Computed values

We ran r2SCAN on Co substituting for Zr in ZrGeO4 (I41/a) (25% Co) and found that its net magnetic moment of the simulation cell (spin only) is 5 μB and its largest local spin magnetic moment μ_spin is 3.204 μB.
We ran LDA on substitutional Nb on the Si site (NbSi) in Ba3SiO5 (I4/mcm) (1 out of 4) (remark: doubtful) and found that its net magnetic moment of the simulation cell (spin only) is 0.218 μB and its largest local spin magnetic moment μ_spin is 0.028 μB.
When substitutional Si on the Se site (SiSe) in rock-salt MgSe (1 out of 27) is calculated with MS-B86bl, the net magnetic moment of the simulation cell (spin only) is 2 μB and the largest local spin magnetic moment μ_spin is 0.416 μB.
When a neutral H interstitial defect (H_i) in Rb2Pt3S4 (Fmmm) (36-atom simulation cell) is calculated with r2SCAN, the net magnetic moment of the simulation cell (spin only) is 1 μB and the largest local spin magnetic moment μ_spin is 0.281 μB.
When substitutional La on the Sr site (LaSr) in Sr3MoO6 (R-3) (1 out of 12) is calculated with r²SCAN+D3(BJ)-ATM, the net magnetic moment of the simulation cell (spin only) is 1 μB and the largest local spin magnetic moment μ_spin is 0.542 μB.
We ran r2SCAN on substitutional Au on the Cd site (AuCd) in CdInPS (R3m) (1 out of 7) (remark: doubtful) and found that its net magnetic moment of the simulation cell (spin only) is 0.248 μB and its largest local spin magnetic moment μ_spin is 0.050 μB.
When substitutional Al on the Mg site (AlMg) in cubic MgO2 (1 out of 16) is calculated with AM05, the net magnetic moment of the simulation cell (spin only) is 0.998 μB and the largest local spin magnetic moment μ_spin is 0.067 μB.
We ran BEEF-vdW on substitutional Ru on the Al site (RuAl) in beta-Al2TiO5 (Cmcm) (1 out of 12) and found that its net magnetic moment of the simulation cell (spin only) is 0.999 μB and its largest local spin magnetic moment μ_spin is 0.773 μB.
We ran rVV10 on Cr substituting for Si in SiS2 (P21/c) (1 in 12) and found that its net magnetic moment of the simulation cell (spin only) is 2 μB and its largest local spin magnetic moment μ_spin is 1.770 μB.
When substitutional W on the Re site (WRe) (7-fold site) in ReI3 (P2_1/m) (1 out of 6) is calculated with revTPSS, the net magnetic moment of the simulation cell (spin only) is 1 μB and the largest local spin magnetic moment μ_spin is 0.348 μB.
We ran PBEsol on substitutional Ba on the Rb site (BaRb) in RbTlBr3 (R-3) (1 out of 6) (remark: doubtful: the moment doesn't fit the electron count, so bands are partly filled on this k-mesh) and found that its net magnetic moment of the simulation cell (spin only) is 0.555 μB and its largest local spin magnetic moment μ_spin is 0.111 μB.
When a neutral missing Zn atom (VZn) (site 1 of 2) in CdHgZnSe3 (P1) (24-atom simulation cell) is calculated with BLYP (remark: doubtful), the net magnetic moment of the simulation cell (spin only) is 0.424 μB and the largest local spin magnetic moment μ_spin is 0.069 μB.
When a neutral Ga antisite on the P site (GaP) (next to 1 B) in GaAl2BP4 (P3m1) (32-atom simulation cell) is calculated with PBEsol (remark: doubtful), the net magnetic moment of the simulation cell (spin only) is 0.204 μB and the largest local spin magnetic moment μ_spin is 0.034 μB.
We ran r2SCAN on Bi substituting for Pt in Sr2TiPtO6 (I4/m) (1 in 4) (remark: doubtful) and found that its net magnetic moment of the simulation cell (spin only) is 0.111 μB and its largest local spin magnetic moment μ_spin is 0.019 μB.
When substitutional Co on the Si site (CoSi) in scheelite-type ZrSiO4 (1 out of 4) is calculated with LAK, the net magnetic moment of the simulation cell (spin only) is 5 μB and the largest local spin magnetic moment μ_spin is 3.246 μB.
We ran PBEsol+U on a neutral missing O atom (VO) (site 2 of 4) in NaCu2H2Se2O10 (C2/m) (34-atom simulation cell) (remark: doubtful: the run may have ended in a false, metastable or unconverged electronic or spin state) and found that its net magnetic moment of the simulation cell (spin only) is 0.003 μB and its largest local spin magnetic moment μ_spin is 0.001 μB.
We ran PBEsol on a neutral missing Cs atom (VCs) in CsKCl2F2 (I4mm) (30-atom simulation cell) and found that its net magnetic moment of the simulation cell (spin only) is 1 μB and its largest local spin magnetic moment μ_spin is 0.071 μB.
When substitutional W on the Ta site (W_Ta) in TaVO5 (P4/n) (1 out of 4) is calculated with r2SCAN, the net magnetic moment of the simulation cell (spin only) is 0.996 μB and the largest local spin magnetic moment μ_spin is 0.152 μB.
We ran PBEsol on substitutional Sn on the Ga site (SnGa) (site 1 of 2) in defect chalcopyrite MnGa2S4 (1 out of 10) and found that its net magnetic moment of the simulation cell (spin only) is 24 μB and its largest local spin magnetic moment μ_spin is 4.152 μB.
When Te substituting for S (site 1 of 4) in Li2CoGeS4 (Pc) (1 in 16) is calculated with LDA, the net magnetic moment of the simulation cell (spin only) is 12 μB and the largest local spin magnetic moment μ_spin is 2.227 μB.
When substitutional Li on the Cd site (LiCd) (3-fold site) in Cd2InSbO6 (R3) (1 out of 6) is calculated with PBEsol (remark: doubtful: the moment doesn't fit the electron count, so bands are partly filled on this k-mesh), the net magnetic moment of the simulation cell (spin only) is 0.734 μB and the largest local spin magnetic moment μ_spin is 0.090 μB.
When substitutional Ge on the In site (GeIn) in Mg2InPN4 (Pmn2_1) (1 out of 8) is calculated with r²SCAN+D3(BJ)-ATM, the net magnetic moment of the simulation cell (spin only) is 1 μB and the largest local spin magnetic moment μ_spin is 0.117 μB.
When N substituting for O (site 2 of 7) in BaCoP2O7 (P-1) (7.14% N) is calculated with r²SCAN+rVV10, the net magnetic moment of the simulation cell (spin only) is 7 μB and the largest local spin magnetic moment μ_spin is 2.775 μB.
When a neutral missing O atom (VO) (4-fold site) in LiO2 (P2_1/c) (24-atom simulation cell) is calculated with r2SCAN, the net magnetic moment of the simulation cell (spin only) is 2 μB and the largest local spin magnetic moment μ_spin is 0.455 μB.
When Si substituting for Al (site 1 of 4) in Al7P6As (Imm2) (1 in 14) is calculated with r²SCAN+D3(BJ)-ATM (remark: doubtful), the net magnetic moment of the simulation cell (spin only) is 0.297 μB and the largest local spin magnetic moment μ_spin is 0.016 μB.
When a neutral missing Au atom (VAu) in YAuO2 (R-3m) (28-atom simulation cell) is calculated with PBEsol, the net magnetic moment of the simulation cell (spin only) is 0.987 μB and the largest local spin magnetic moment μ_spin is 0.082 μB.
When substitutional Ge on the O site (GeO) in antifluorite Li2O (1 out of 16) is calculated with SCAN, the net magnetic moment of the simulation cell (spin only) is 2 μB and the largest local spin magnetic moment μ_spin is 0.696 μB.
When a neutral missing Sb atom (VSb) (site 1 of 3) in ScSb3Se6 (Cm) (30-atom simulation cell) is calculated with SCAN+rVV10 (remark: doubtful: the moment doesn't fit the electron count, so bands are partly filled on this k-mesh), the net magnetic moment of the simulation cell (spin only) is 0.883 μB and the largest local spin magnetic moment μ_spin is 0.086 μB.
When Y substituting for Cd in Cu2CdGeTe4 (I-42m) (1 in 4) is calculated with r2SCAN (remark: doubtful), the net magnetic moment of the simulation cell (spin only) is 0.480 μB and the largest local spin magnetic moment μ_spin is 0.059 μB.
We ran MS0 on substitutional Cd on the Lu site (CdLu) in thortveitite-type Lu2Si2O7 (1 out of 6) and found that its net magnetic moment of the simulation cell (spin only) is 1 μB and its largest local spin magnetic moment μ_spin is 0.191 μB.
When substitutional Hg on the In site (HgIn) in Zn2InPN4 (Pmn2_1) (1 out of 4) is calculated with SOGGA (remark: doubtful: the moment doesn't fit the electron count, so bands are partly filled on this k-mesh), the net magnetic moment of the simulation cell (spin only) is 0.721 μB and the largest local spin magnetic moment μ_spin is 0.089 μB.
When substitutional Cs on the Ba site (CsBa) in tetragonal BaWO4 (1 out of 4) is calculated with TASK, the net magnetic moment of the simulation cell (spin only) is 1 μB and the largest local spin magnetic moment μ_spin is 0.124 μB.